Q: What does PBEsol give for ZrZnN<sub>2</sub> (space group Ima2, orthorhombic)?
A: The CBM effective mass is 0.89 m_0.